MgMnF4 in C2/c, (001) surface, 5.5 Å film; r2SCAN; surface energy: 0.74 J/m2
HgCd2Te3 in Imm2, (100) face, 9.2 Å film; MS-B86bl (remark: doubtful: it includes the strain energy of another functional's geometry); surface energy: 0.12 J/m2
In5NiRh4 in P4/mmm, (101) face, 9.2 Å film; LDA (remark: doubtful: it includes the strain energy of another functional's geometry); surface energy: 2.02 J/m2
K5HBr4 in I4/mmm, (001) surface, 16.0 Å film; PET-OMat-S+D3(BJ) (machine-learned potential); surface energy: 0.20 J/m2
Sc2NiCu6 in C2/m, (001) surface, 11.2 Å film; HSE06 (remark: doubtful: it includes the strain energy of another functional's geometry); surface energy: 1.37 J/m2
In3Cu in P2_1/m, (010) face, 15.8 Å film; r2SCAN+SOC (remark: doubtful: it includes the strain energy of another functional's geometry); surface energy: 0.63 J/m2
Zr2TiGeO8 in Imm2, (100) surface, 9.9 Å film; HISS (remark: doubtful: it includes the strain energy of another functional's geometry); surface energy: 1.15 J/m2
Al2BaTe4 in P4/nbm, (100) face, 4.2 Å film; PET-OMat-S (machine-learned potential); surface energy: 0.17 J/m2
Pb2SSe in I4_1/amd, (110) face, 10.6 Å film; LAK (remark: doubtful: it includes the strain energy of another functional's geometry); surface energy: 0.46 J/m2
Rh2Ti in Pnma, (010) face, 8.2 Å film; r2SCAN+SOC (remark: doubtful: it includes the strain energy of another functional's geometry); surface energy: 2.37 J/m2
SrSbO2Cl in Cmcm, (100) face, 5.6 Å film; r2SCAN; surface energy: 0.79 J/m2
RhTi2S4 in C2/m, (001) face, 10.4 Å film; r2SCAN; surface energy: 1.63 J/m2